SnGe (110) (F-43m), 4.3 Å layer with hydrogen surface passivation | DFT-PBEsol | distance between the film's outermost nuclei other than H 2.106 Å | shortest distance between two atoms other than H 2.607 Å
diamond-cubic Ge (Fd-3m), (110) surface, 14.3 Å film, hydrogen-capped | DFT-r2SCAN | distance between the film's outermost nuclei other than H 11.95 Å | shortest distance between two atoms other than H 2.435 Å
C (110) (Fd-3m), 10.1 Å layer with hydrogen surface passivation | DFT-PBEsol | distance between the film's outermost nuclei other than H 8.755 Å | shortest distance between two atoms other than H 1.517 Å
hexagonal diamond Sn (P63/mmc), (0001) surface, 15.2 Å film, hydrogen-capped | DFT-PBEsol | distance between the film's outermost nuclei other than H 12.17 Å | shortest distance between two atoms other than H 2.804 Å
Si3Ge (010) (Imm2), 6.4 Å layer with hydrogen surface passivation | DFT-PBE | distance between the film's outermost nuclei other than H 3.955 Å | shortest distance between two atoms other than H 2.355 Å
SnSi5 (11-20) (P3m1), 8.0 Å layer with hydrogen surface passivation | DFT-PBE | distance between the film's outermost nuclei other than H 6.420 Å | shortest distance between two atoms other than H 2.354 Å
2H-SiC (10-10) (P6_3mc), 13.3 Å layer with hydrogen surface passivation | DFT (LDA) | distance between the film's outermost nuclei other than H 11.43 Å | shortest distance between two atoms other than H 1.859 Å
zinc-blende SnC (110), 5.3 Å layer with hydrogen surface passivation | DFT-r2SCAN | distance between the film's outermost nuclei other than H 3.553 Å | shortest distance between two atoms other than H 2.164 Å
SnSi3 (001) (Cmcm), 8.0 Å layer with hydrogen surface passivation | DFT-r2SCAN | distance between the film's outermost nuclei other than H 6.139 Å | shortest distance between two atoms other than H 2.342 Å
Ge2Si3 (C2/m), (001) surface, 10.6 Å film, hydrogen-capped | DFT-PBEsol | distance between the film's outermost nuclei other than H 9.882 Å | shortest distance between two atoms other than H 2.333 Å
Ge3Si (R3m), (11-20) surface, 11.8 Å film, hydrogen-capped | DFT (LDA) | distance between the film's outermost nuclei other than H 9.866 Å | shortest distance between two atoms other than H 2.372 Å
SiGe (Pmm2), (010) surface, 5.9 Å film, hydrogen-capped | DFT-PBE | distance between the film's outermost nuclei other than H 3.944 Å | shortest distance between two atoms other than H 2.356 Å
Si (001), 5.4 Å layer with hydrogen surface passivation | DFT-PBEsol | distance between the film's outermost nuclei other than H 4.027 Å | shortest distance between two atoms other than H 2.341 Å
SnSi2Ge3 (Pmn21), (100) surface, 6.2 Å film, hydrogen-capped | DFT-PBE | distance between the film's outermost nuclei other than H 4.145 Å | shortest distance between two atoms other than H 2.355 Å
Si3Ge2Sn (11-20) (P3m1), 8.0 Å layer with hydrogen surface passivation | DFT-PBEsol | distance between the film's outermost nuclei other than H 6.462 Å | shortest distance between two atoms other than H 2.344 Å